Simulation summary

| compound | symmetry | theory | result |
|---|---|---|---|
| monoclinic Ga<sub>2</sub>ZnAg<sub>8</sub> | C2/m | r2SCAN | enthalpy of formation 0.00 eV atom⁻¹ |
| triclinic C<sub>8</sub>H<sub>8</sub>Br<sub>2</sub>CdN<sub>2</sub>S<sub>2</sub> | P-1 | r2SCAN+rVV10 | B/G ratio 2.18; compressional wave velocity 2.96 km s⁻¹; shear-wave speed c<sub>s</sub> 1.58 km s⁻¹; mean sound velocity v<sub>m</sub> 1.76 km s⁻¹; Debye temperature θ<sub>D</sub> 222 K; theoretical minimum κ<sub>L</sub> 0.61 W/mK |
| tetragonal InCo<sub>4</sub>Yb<sub>7</sub>Ge<sub>12</sub> | P4/m | r2SCAN | DOS at E<sub>F</sub> 0.80 per eV per atom |
| triclinic Rb<sub>2</sub>Pu<sub>3</sub>O<sub>14</sub>Se<sub>2</sub> | P-1 | HSE06 | theoretical lowest direct bandgap 2.78 eV |